DFT results

Task: estimate the MACE-MPA-0 (machine-learned potential) result for the (100) face of Ca5 La1 N4 (C2/m, No. 12) (15.2 Å thick film).
Answer: surface energy γ 0.45 J/m^2

Q: What does PET-OMat-S (machine-learned potential) give for the (100) face of C1 Cl2 Eu2 N2 (C2/m, No. 12) (14.2 Å thick film)?
A: The surface energy γ is 0.57 J/m^2.

Q: What does HSE06 give for the (100) face of Br1 H1 S1 Tl2 (P21/m, No. 11) (6.0 Å thick film)?
A: The surface energy γ is 0.04 J/m^2.

Task: estimate the PBEsol result for the (100) face of Au3 Cu7 (C2/m, No. 12) (19.9 Å thick film).
Answer: surface energy γ 1.58 J/m^2